First-principles data

VZn3/O-terminated diamond(111); r2SCAN with HSE06 band edges (remark: this method failed its lab check); n-type barrier height: 3.84 eV; p-type barrier height: 1.46 eV